Formula, Symmetry, System, Method, Remark, Result
orthorhombic BiSr2KO5, "Immm, No. 71", -, HSE06 hybrid DFT, -, ΔHf -1.91 eV/atom
monoclinic ordered AlP0.8Sb0.2, "Cm, No. 8", -, r²SCAN+SOC, -, directional harmonic mean hole mass ⟨1/mh*⟩⁻¹ 0.357 m_0
rhombohedral Ag2PdBa (11-20) surface, "R-3m, No. 166", 6.9-Å-thick slab, HSE06 hybrid DFT, doubtful: it includes the strain energy of another functional's geometry, E_surf 0.69 J m-2
monoclinic Au9Ti, "C2/m, No. 12", -, SG4, doubtful: it includes the strain energy of another functional's geometry, ΔHf -0.13 eV/atom
Ce2O2S, P-3m1, -, HSE06 hybrid DFT, -, highest spin moment of any atom 0.893 μ_B
KBiSSe, R3m, -, r2SCAN meta-GGA, -, ΔHf -0.93 eV/atom
monoclinic Zn3SrBa2O6, "C2, No. 5", -, r2SCAN meta-GGA, -, ΔHf -2.27 eV/atom
monoclinic Au8Pd3, "C2/m, No. 12", "Hg_Au center (site 3 of 4), 1 in every 24 substituted", DFT (PBEsol), -, substitution energy E_sub -0.16 eV
monoclinic GaIr3Ni3Fe5, "C2, No. 5", -, DFT (PBEsol), -, volume 11.9 Å3/atom
HfZrS3Te, P2/m, "neutral Hf vacancy (12-fold site), 24-atom cell, from the pure elements", SOGGA, doubtful: it includes the strain energy of another functional's geometry, E_form 5.62 eV
ZrTaV2Ge2, P4mm, -, mBEEF, -, electronic DOS in a window of about ±0.4 eV centered on the Fermi energy 0.456 states/eV per atom
tetragonal Pt2MnTa, "P4/mmm, No. 123", "neutral V_Ta center, relative to the pure elements, supercell of 32 atoms", r2SCAN meta-GGA, -, E_form 0.96 eV